{"formula": "Al2FeIr2PdTi2", "sg": "P-4m2", "xc": "LAK", "DOS within ~0.2 eV of EF [states/eV per atom]": 0.411, "spin polarization near EF [%]": 20.69, "maximum atom-resolved spin moment [μ_B]": 1.947}
{"formula": "Ca5Mg", "sg": "P4/mmm", "xc": "revTPSS", "computed bandgap [eV]": 0.00}
{"formula": "BaAlSb2O8", "sg": "P-3m1", "xc": "MACE-MPA-0 (machine-learned potential)", "frequency of the lowest Γ-point optical mode (negative values denote imaginary frequencies) [1/cm]": -96.24}
{"formula": "CGaOY", "sg": "P63mc", "xc": "HSE", "stiffness matrix element C13 [GPa]": 97.61, "stiffness matrix element C33 [GPa]": 266.5, "stiffness matrix element C44 [GPa]": 96.17, "Poisson's ratio (Voigt–Reuss–Hill average)": 0.239, "longitudinal sound velocity vl (polycrystalline) [km/s]": 7.187, "transverse sound velocity vt of the polycrystalline aggregate [km/s]": 4.211}
{"formula": "AsGa2In3N4", "sg": "R3m", "case": "+2.25% uniaxial strain along [0001], other dimensions held", "xc": "PET-OMAD-S (machine-learned potential)", "remark": "without LO-TO splitting", "highest Γ-point phonon frequency [1/cm]": 626}
{"formula": "tetragonal hafnia", "xc": "HSE", "computed bandgap [eV]": 6.36, "lab value": "HfO2 (phase not stated): band gap = 5.55 eV"}
{"formula": "ordered Ba0.5Sr0.5Au2O2", "sg": "I-4m2", "xc": "SCAN+rVV10", "mean atomic volume [Å^3/atom]": 18.0}
{"formula": "Ga2O7Si2", "sg": "Fd-3m", "xc": "MACE-MPA-0 (machine-learned potential)", "bulk modulus [GPa]": 238}
{"formula": "CaCdO4V", "sg": "Cm", "xc": "PET-OMat-S (machine-learned potential)", "mean atomic volume [Å^3/atom]": 14.3}
{"formula": "Ag2AuPdSc2", "sg": "Amm2", "xc": "HSE", "computed bandgap [eV]": 0.00}
{"formula": "ThCr2Si2-type As2Rh2Sr", "case": "+3.6% uniaxial strain along [001]", "xc": "rev-vdW-DF2", "mean atomic volume [Å^3/atom]": 20.3}
{"formula": "Cu3KO2", "sg": "P-3m1", "xc": "LAK", "remark": "doubtful: it includes the strain energy of another functional's geometry", "E_f [eV/atom]": -0.90}